Computed values

* wurtzite GaN, interstitial Ag, charge +2, spin 1/2, about Cs symmetry, nucleus: Ag with 5 N at 2.07 to 2.45 Å and 5 Ga at 2.35 to 2.57 Å, part of the defect, 2.07 Å from the atom with the most spin: r2SCAN on HSE06 geometries (remark: transition-metal guests' couplings missed their lab check; the orbital term is left out, and may be large) isotropic ¹⁰⁷Ag hyperfine coupling a -17.3 MHz, axial ¹⁰⁷Ag hyperfine coupling b (A∥ = a + 2b) -15.6 MHz
* monoclinic HfO2 [P21/c], Ag on Hf's site, charge 0, spin 1/2, about C1 symmetry, nucleus: Ag with 4 O at 1.94 to 2.01 Å, part of the defect, 3.0 Å from the atom with the most spin: PBEsol on HSE06 geometries (remark: transition-metal guests' couplings missed their lab check) isotropic ¹⁰⁷Ag hyperfine coupling a -1.44 MHz, axial ¹⁰⁷Ag hyperfine coupling b (A∥ = a + 2b) -0.60 MHz